DFT results

With r2SCAN+rVV10, we obtain for a random alloy of Pb0.933Rh0.067Se (Fm-3m) an average lead–selenium nearest-neighbour (NN) separation of 3.07 angstrom and an average rhodium–selenium nearest-neighbour (NN) separation of 2.71 angstrom.

With r2SCAN with HSE06 band edges, we obtain for an O self-interstitial (O(i)) in K2NiF4-type dicalcium silicate an ε(1+/0) − Ev of 0.71 eV, an Ec − ε(1+/0) of 5.42 eV, an ε(0/1-) − Ev of 3.13 eV, an Ec − ε(0/1-) of 2.99 eV, an ε(1-/2-) − Ev of 3.15 eV and an Ec − ε(1-/2-) of 2.97 eV.

Calculations on Zn on the Al site (Zn(Al)) in ZnAl10O16 (R3m, No. 160) (site 3a at 0 0 0.62) with r2SCAN with HSE06 band edges (remark: further charges may be stable) yield an ε(0/1-) − Ev of 1.29 eV and an Ec − ε(0/1-) of 5.11 eV.

Calculations on a vacancy–vacancy defect pair (Va(N)–Va(B)) in hexagonal boron nitride with PBE0 yield an ε(0/1-) − Ev of 2.43 eV.

Calculations on a vacant Al site (Va(Al)) in LaAlO3 (lanthanum aluminate) (Cmcm, No. 63) (site 4c at 0 0.41 0.25, in the growth that favours it most) with r2SCAN with HSE06 band edges yield a formation energy E_f of the defect with charge +3 for a Fermi level at the top of the valence band of 0.73 eV, a formation energy E_f of the defect with charge +2 for a Fermi level at the top of the valence band of 1.62 eV, a formation energy E_f of the defect with charge +1 for a Fermi level at the top of the valence band of 2.99 eV, a formation energy E_f of the defect with charge 0 for a Fermi level at the top of the valence band of 5.20 eV, a formation energy E_f of the defect with charge -1 for a Fermi level at the top of the valence band of 7.17 eV and a formation energy E_f of the defect with charge -2 for a Fermi level at the top of the valence band of 8.86 eV.

With r2SCAN+rVV10 with HSE06 band edges, we obtain for a Eu atom occupying a Ca lattice site (Eu(Ca)) in Ba2CaTe3 (P-3m1, No. 164) a ZPL of the conduction-band-to-defect transition (initial charge state +1) of 1.62 eV, an E_rel (e⁻ capture at q = +1) of 0.15 eV, a ⟨ħω⟩ (e⁻ capture, initial q = +1) of 16 meV, a lower-bound estimate of the Huang–Rhys parameter S for electron trapping in charge state +1 of 9.0, a classical barrier height Eb for radiationless electron capture at defect charge +1 of 3.66 eV and an emission maximum assuming radiative electron capture by a center of charge +1 of 1.47 eV.

Calculations on K on Ba's site in BaAg2MgV2O8 (P-3) with r2SCAN with HSE06 band edges (remark: further charges may be stable) yield an unpaired electron count at charge 0 of 1 and an unpaired electron count at charge -1 of 0.00.

Calculations on a vacant Se site (Va(Se)) in Ge3TeSe2 (P3m1, No. 156) (site 1c at 2/3 1/3 0.12) with DD-RSH-CAM (remark: further charges may be stable) yield an ε(2+/0) − Ev of 0.42 eV and an Ec − ε(2+/0) of 0.13 eV.

Calculations on a Cl atom occupying an O lattice site (Cl(O)) in LiNbO2 (lithium niobite) (R3m, No. 160) (site 3a at 0 0 0.42) with r2SCAN with HSE06 band edges (remark: further charges may be stable) yield an unpaired electron count at charge +1 of 0.00 and an unpaired electron count at charge 0 of 1.

With DFT (r2SCAN), we obtain for the (100) surface of Ru2Si3 (Pbcn) (ending in half a plane of Si over Si and 2 Ru, from the bulk band edges) an ionization energy of 4.93 eV.

With r2SCAN with HSE06 band edges, we obtain for O vacancy in YAG (Y3Al5O12) (Ia-3d) (remark: further charges may be stable) a 0–0 transition energy for hole capture starting from charge state +1 of 3.55 eV, a relaxation energy for hole capture in charge state +1 of 1.79 eV, a ⟨ħω⟩ (h⁺ capture, initial q = +1) of 51 meV, a lower bound on the electron–phonon coupling strength (Huang–Rhys S) for hole capture at defect charge +1 of 34.9, a classical hole capture barrier (q = +1) of 0.43 eV and a luminescence band maximum for radiative capture of a hole by the defect with charge +1 of 1.76 eV.

Calculations on Cd on the Sn site (Cd(Sn)) in CaCdSn2Se4 (P2/m, No. 10) (site 1f at 0 0.5 0.5, in the growth that favours it most) with r2SCAN+rVV10 with HSE06 band edges (remark: Its formation energy is below zero at every Fermi level, so either the crystal takes up this defect in bulk, or a competing phase that would limit it isn't listed) yield a formation energy E_f of the defect with charge 0 for a Fermi level at the top of the valence band of -0.12 eV.

With DFT (r2SCAN), we obtain for F on O's site next to interstitial H in α-SnO (P4/nmm) an ε(2+/0) − Ev of 0.00 eV.

Calculations on a Mn atom occupying a Mo lattice site (Mn(Mo)) in powellite (calcium molybdate) with r2SCAN with HSE06 band edges (remark: further charges may be stable) yield an unpaired electron count at charge +1 of 0.00, an unpaired electron count at charge 0 of 1 and an unpaired electron count at charge -1 of 2.

With hybrid DFT (HSE06), we obtain for a vacant S site (Va(S)) in Mg3Se2S (Cc, No. 9) (remark: further charges may be stable) an ε(2+/0) − Ev of 1.98 eV and an Ec − ε(2+/0) of 1.87 eV.

Calculations on Tl vacancy in TlAgTe (Pnma) (in the growth that favours it most) with r2SCAN+rVV10 with HSE06 band edges yield a defect formation enthalpy with the Fermi energy at midgap of 0.16 eV.

Calculations on a vacancy–Mg defect pair (Va(In)–Mg(In)) in bixbyite indium oxide (Ia-3, No. 206) with hybrid DFT (HSE06) yield a binding energy for EF = Ev + Eg/2 (positive means attraction) of 0.68 eV and a binding energy for neutral pair from neutral constituents (positive means attraction) of 1.22 eV.

With hybrid DFT (HSE06), we obtain for half-Heusler ScPtSb (100) (Pt termination above ScSb, from the bulk band edges) an ionization energy of 4.17 eV.

With r2SCAN+rVV10, we obtain for Sn2TeSe3 (20-1) (Pm, No. 6) (Sn termination above Se, Se, Sn and Te, from the bulk band edges) an electron affinity (EA) of 5.16 eV.

With hybrid DFT (HSE06), we obtain for a P atom occupying a Ge lattice site (P(Ge)) in GeSi7 (P-43m, No. 215) an ε(1+/0) − Ev of 0.93 eV and an Ec − ε(1+/0) of 0.03 eV.

Calculations on a N atom occupying an O lattice site (N(O)) in BaSbO(BO3) (Pnma, No. 62) (site 8d at 0.21 0.51 0.39, in the growth that favours it most) with r2SCAN with HSE06 band edges yield a defect formation enthalpy with the Fermi energy at midgap of 2.33 eV.

With r2SCAN with HSE06 band edges, we obtain for C on N's site in BaSi6N8 (Imm2) (site 4d at 0 0.32 0.14, in the growth that favours it most) a defect formation enthalpy with the Fermi energy at midgap of 1.32 eV.

With hybrid DFT (HSE06), we obtain for Se vacancy in Hg4BeSe5 (I-4) (site 2c at 0 0.5 0.25) (remark: further charges may be stable) an ε(2+/1+) − Ev of 0.62 eV, an Ec − ε(2+/1+) of 0.00 eV, an ε(1+/0) − Ev of 0.62 eV and an Ec − ε(1+/0) of 0.00 eV.

With DFT (r2SCAN), we obtain for C15 LaPt2 (111) (La termination above 3 Pt) a work function of 2.19 eV.